DFT results

Task: estimate the PBEsol ΔSCF on r2SCAN geometries result for the germanium–calcium complex (Ge_Ga–Ca_Ga) in β-gallia (space group C2/m) (charge 0, on the Ga site with 6 O at 1.94 to 2.07 Å and the Ga site with 4 O at 1.84 to 1.87 Å, atom: O with 1 Ge at 1.73 Å, 1 Ga at 1.84 Å and 1 Ca at 2.21 Å, 1.7 Å from the defect) (remark: such values missed their lab check).
Answer: O 1s XPS chemical shift vs. the equivalent site in the defect-free crystal 0.26 eV and ΔEB(O 1s) relative to the perfect-crystal O site average 0.37 eV

Task: estimate the r2SCAN meta-GGA result for an O atom (bonded to 2 In and 1 Ga at 1.84 to 2.18 Å) in amorphous indium-gallium oxide (1:1 In:Ga) (sample 5, generated by quenching, no defect introduced) (remark: such values missed their lab check; a learned potential made the glass).
Answer: ¹⁷O QCC (C_Q) 6.48 MHz and ηQ 0.17